Hf0.5Zr0.5O2 + 3.12 at.% Mg (cation basis), orthorhombic Pbca, antipolar, with 1.56% of O sites empty to balance the dopant charge, clamped to the polar phase's (001) plane at -3% biaxial strain, in its own lowest orientation, one quasi-random Zr16Hf15MgO63 cell by r2SCAN+rVV10 -> mean Bader net atomic charge on magnesium 1.77 e, mean Bader net atomic charge on hafnium 2.72 e, mean Bader net atomic charge on zirconium 2.68 e, mean Bader net atomic charge on oxygen -1.36 e
HfO2 (polar orthorhombic Pca2₁) doped with Mg on 3.12% of the cation sublattice and charge-balanced by vacancies on 1.56% of O sites, clamped to the polar phase's (001) plane at 0% biaxial strain, in its own lowest orientation, one quasi-random Hf31MgO63 cell by r2SCAN+rVV10 -> mean Bader net atomic charge on magnesium 1.77 e, mean Bader net atomic charge on hafnium 2.73 e, mean Bader net atomic charge on oxygen -1.37 e